Mn_4/O-TiN(111) (full O layer on the next N sites) (adsorption only, no surface reaction) was studied in RPBE (remark: the same calculation in r2SCAN+rVV10 missed its lab check; an idealized termination), where its E(heaped or upright) − E(flat-lying) equals 0.00 eV.
Niobium diffusing by the vacancy mechanism in hexagonal Os (space group P6$_3$/mmc) (on the Os sublattice, in a pair with one Os vacancy) was studied in r2SCAN (remark: not checked against measurements), where its E$_m$ in the (001) plane equals 3.20 eV, its E$_m$ (3D), upper bound equals 3.32 eV, its maximum saddle-point energy of the dopant-moving jumps, with the lowest dopant–vacancy pair as zero equals 2.04 eV and its vacancy–solute binding energy, positive for attraction equals 0.20 eV.
Within r2SCAN, an O atom (bonded to 2 In and 1 Zn; 2.95 Å from the defect) at interstitial H (charge -1; as a hydroxyl; nearest metals In at 2.5 Å, In at 2.6 Å, Ga at 2.6 Å, In at 2.6 Å and In at 2.8 Å) in amorphous In-Ga-Zn oxide (In:Ga:Zn = 3:2:1) (remark: such values missed their lab check; a learned potential made the glass; it may ionize in a larger cell; metals trap two of the electrons, and in HSE06 such forms are almost never as stable as charge +1) is found to have a C_Q (e²qQ/h) of ¹⁷O of 3.99 MHz and a quadrupolar asymmetry parameter η$_Q$ of 0.43.
Within r2SCAN, an O atom (bonded to 2 Ga and 1 Zn; 2.65 Å from the defect) at an O vacancy holding two H (charge +2; as one H on metal and a hydroxyl; the missing O was bonded to 2 Ga and 2 Zn; nearest metals Ga at 1.9 Å, Zn at 1.9 Å, Ga at 2.4 Å, Zn at 2.5 Å and Zn at 3.3 Å) in amorphous Ga-Zn-O with Ga:Zn = 2:1 (remark: such values missed their lab check; a learned potential made the glass) is found to have a C_Q (e²qQ/h) of ¹⁷O of 4.92 MHz and a quadrupolar asymmetry parameter η$_Q$ of 0.62.
Within rev-vdW-DF2, RuCp2 adsorbed on bare NiSi(010), in the setting Pnma, whose b is the shortest axis (molecular adsorption, coverage 0.89 nm⁻²) (remark: not checked against measurements; may include a relaxation of the slab itself; partly dissociated, with a bond stretched by over 18%; the thin slab distorts; the surface is metastable, as it has a lower form) is found to have an adsorption energy E$_{ads}$ (negative = exothermic) of -1.95 eV.
the reaction ZrCl4* + H* → ZrCl3* + HCl* on Al-terminated D023-ZrAl3(110) was studied in rev-vdW-DF2, where its zirconium-chlorine distance in the activated complex (bond being broken) equals 5.00 angstrom, its chlorine-hydrogen distance in the activated complex (bond being formed) equals 1.46 angstrom, its ν$_{imag}$ of the transition state (magnitude, slab frozen) equals 396 cm^-1, its transition-state net Bader charge of the adsorbate equals -1.26 e and its change in forward activation energy on including zero-point energy equals -0.09 eV.
Within r2SCAN, an O atom (bonded to 4 In; 2.36 Å from the defect) at interstitial H (charge +1; as a hydroxyl; nearest metals Ga at 2.3 Å, In at 2.7 Å, In at 2.7 Å, In at 2.9 Å and In at 2.9 Å) in a-In–Ga–Zn–O with cation ratio In:Ga:Zn = 3:1:2 (remark: not checked against measurements; a learned potential made the glass; includes a lasting rearrangement of the glass; without the cell's charged background, about 0.2 eV higher per unit of positive charge; with the core hole its sign may differ) is found to have an initial-state oxygen 1s core-electron binding energy minus its mean value in the film without defects of 0.00 eV and an initial-state oxygen 1s core-electron binding energy minus that of the same atom without the defect of 0.21 eV.
Within harmonic transition-state theory on optB88-vdW//rev-vdW-DF2, the reaction WBr5* → WBr4* + Br* on Si-terminated tetragonal WSi2(112) precovered with 4.8 CH3 per nm² (1.24 nm² cell) (remark: the same calculation in rev-vdW-DF2 missed its lab check on clean surfaces' barriers; the surface itself rearranges; the layer rearranges into a higher form than its reference, and a lower one may exist; may be too fast, as any rise to the separated fragments isn't counted) is found to have a log10 k$_{fwd}$ (s⁻¹) at 200 °C of 10.5, a log10 k$_{fwd}$ (s⁻¹) at 300 °C of 10.9 and a log10 k$_{fwd}$ (s⁻¹) at 400 °C of 11.2.